Simulation summary

At the HSE06 level, substitutional rhodium on the tin site (Rh(Sn)) in rutile stannic oxide [P4₂/mnm] (charge +1, spin 1, about D2h symmetry, nucleus: Sn with 6 O at 2.06 to 2.08 Å, 5.87 Å from the atom with the most spin, mean of 4 alike) (remark: the isotropic part lacks core polarization) shows a smallest-magnitude ¹¹⁹Sn A-tensor principal component of 3.79 MHz, an intermediate-magnitude principal component of the tin-119 hyperfine interaction of 4.88 MHz and an A(¹¹⁹Sn) principal value (largest in magnitude) of 4.89 MHz.